Computed values

Crystal  System  Theory  Remark  Transition level above valence band of 4H-SiC (0/-1) [eV]  Transition level above valence band of 4H-SiC (-1/-2) [eV]
C vacancy near the SiO2/4H-SiC interface, with SiO2 on both polar faces  0.6 Å inside 4H-SiC from interface 2, where its C face (000-1) meets SiO2, site bonded to 4 Si  TASK  one site in one model; the same calculation in HSE06 missed its lab check  2.76  2.85